Simulation summary

When initially bare HfO$_2$(-111) (monoclinic phase) + 3.1 HBr/nm² adsorbed (1.31 nm² cell) is calculated with r²SCAN+rVV10 (remark: a rebuilt layer, which a real surface needn't reach), the number of broken back bonds in the cell is 2.
When bare Al(100) following hydrogen adsorption, 0.8 × 10¹⁴ cm⁻² H added (1.27 nm² cell) is calculated with r²SCAN+rVV10, the number of broken back bonds in the cell is 0.0.